Computed values

According to r²SCAN+rVV10, niobium nitride (100) (Fm-3m)/barium sulfide (100) (Fm-3m) (remark: this method failed a lab check: work of separation) has a work of separation of 0.853 J/m². According to r²SCAN+rVV10, Fm-3m Al(100) on Cmcm CrB(010), fit 4 has a work of separation of 5.04 J/m², a shortest distance across of 2.31 Å and a contact potential of 0.223 eV. At the r²SCAN+rVV10 level, P21/m Ir4Si5(10-1) on Fm-3m Cu(110) shows a work of separation of 3.30 J/m², a shortest distance across of 2.41 Å and a contact potential of 0.0876 eV. At the r²SCAN+rVV10 level, Cu2SnTe3(010) (Imm2)/silver indium sulfide (101) (I-42d), coincidence cell 2 (remark: this method failed a lab check: work of separation) shows a work of separation of 0.592 J/m². According to r²SCAN+rVV10, P63/mmc Ti2InN(0001) on P6/mmm TiB2(0001) has a work of separation of 8.67 J/m², a shortest distance across of 2.38 Å and a contact potential of -1.42 eV. According to r²SCAN+rVV10, GeAsSe(001) (Pnna)/lithium chloride (100) (Fm-3m) has a work of separation of 0.295 J/m², a shortest distance across of 2.97 Å and an interface dipole of -0.151 eV. According to r²SCAN+rVV10, K2PtS2(001) (Immm)/strontium oxide (100) (Fm-3m) has a work of separation of 0.583 J/m², a shortest distance across of 2.50 Å and an interface dipole of -1.37 eV. According to r²SCAN+rVV10, Hf3Te2(001) (I4/mmm)/chromium aluminum carbide (0001) (P6_3/mmc) has a work of separation of 1.90 J/m², a shortest distance across of 2.47 Å and a contact potential of -0.632 eV. According to r²SCAN+rVV10, barium ditelluride (112) (I4/mcm)/potassium tetrachloroplatinate (201) (P4/mmm) has a work of separation of 0.301 J/m², a shortest distance across of 3.21 Å and an interface dipole of 0.711 eV. According to r²SCAN+rVV10, aluminum(110) (Fm-3m)/LaPb3(110) (Pm-3m) has a work of separation of 1.53 J/m², a shortest distance across of 2.81 Å and a contact potential of 0.971 eV. At the r²SCAN+rVV10 level, Fm-3m AgBr(111) on F-43m GaAs(111)B, fit 3 shows a work of separation of 0.859 J/m², a shortest distance across of 2.46 Å and an interface dipole of 0.664 eV. According to r²SCAN+rVV10, ditellurium pentoxide (001) (P2_1)/gallium phosphide (110) (F-43m) has a work of separation of 1.29 J/m², a shortest distance across of 1.59 Å and an interface dipole of 0.299 eV.